Simulation summary

| Crystal | Space group | Case | Functional | Remark | Result | experiment |
|---|---|---|---|---|---|---|
| Ba2NbIrO6 | Fm-3m | - | DFT-LDA | - | Poisson's ratio (Hill average) 0.301; longitudinal speed of sound in a polycrystal 6.281 km/s; transverse speed of sound in a polycrystal 3.350 km/s; elastic Debye temperature 476.3 K | - |
| cubic intermetallic Cr3Mo5 | Im-3m, cubic | - | r2SCAN meta-GGA | - | Poisson's ratio (Hill average) 0.302; longitudinal speed of sound in a polycrystal 6.836 km/s; transverse speed of sound in a polycrystal 3.639 km/s; elastic Debye temperature 500.7 K | - |
| trigonal CaZrN2O8 | P-3, trigonal | - | r2SCAN meta-GGA | doubtful: two programs disagree under PBEsol | Poisson's ratio (Hill average) 0.278; transverse speed of sound in a polycrystal 3.051 km/s; elastic Debye temperature 455.6 K | - |
| rhombohedral KCuF6 (potassium copper fluoride) | R-3, rhombohedral | - | DFT (PBEsol) | doubtful: two programs disagree under PBEsol | Poisson's ratio (Hill average) 0.354 | - |
| cubic Na2LiCoH6 (sodium lithium cobalt hydride) | Fm-3m, cubic | - | r2SCAN meta-GGA | - | Poisson's ratio (Hill average) 0.168; longitudinal speed of sound in a polycrystal 6.496 km/s; transverse speed of sound in a polycrystal 4.103 km/s; elastic Debye temperature 656.4 K | - |
| cubic intermetallic TiMo | Fd-3m, cubic | - | rev-vdW-DF2 | - | Poisson's ratio (Hill average) 0.381; longitudinal speed of sound in a polycrystal 5.713 km/s; transverse speed of sound in a polycrystal 2.504 km/s; elastic Debye temperature 335.3 K | - |
| cubic intermetallic V7Cu | Im-3m, cubic | - | r2SCAN meta-GGA | - | Poisson's ratio (Hill average) 0.397; longitudinal speed of sound in a polycrystal 6.069 km/s; transverse speed of sound in a polycrystal 2.507 km/s; elastic Debye temperature 359.5 K | - |
| antifluorite Mg2Ge | Fm-3m | - | vdW-DF-cx | - | Poisson's ratio (Hill average) 0.170; longitudinal speed of sound in a polycrystal 6.070 km/s; transverse speed of sound in a polycrystal 3.829 km/s; elastic Debye temperature 446.7 K | Debye temperature 363 K |
| cubic V3CuN (vanadium copper nitride) | Pm-3m, cubic | keeping the Co3CuN lattice | r2SCAN meta-GGA | - | Poisson's ratio (Hill average) 0.351; longitudinal speed of sound in a polycrystal 8.533 km/s; transverse speed of sound in a polycrystal 4.087 km/s; elastic Debye temperature 628.2 K | - |
| Fe4PtPdNi2 | Cmmm | - | DFT-LDA | - | Poisson's ratio (Hill average) 0.306; longitudinal speed of sound in a polycrystal 5.742 km/s; transverse speed of sound in a polycrystal 3.037 km/s; elastic Debye temperature 445.4 K | - |
| cubic intermetallic IrPd7 | Fm-3m, cubic | - | r2SCAN meta-GGA | - | Poisson's ratio (Hill average) 0.366; longitudinal speed of sound in a polycrystal 4.713 km/s; transverse speed of sound in a polycrystal 2.169 km/s; elastic Debye temperature 296.1 K | - |
| CaPbGe2O6 | Fm-3m | - | r2SCAN meta-GGA | - | Poisson's ratio (Hill average) 0.235; longitudinal speed of sound in a polycrystal 7.075 km/s; transverse speed of sound in a polycrystal 4.162 km/s; elastic Debye temperature 618.8 K | - |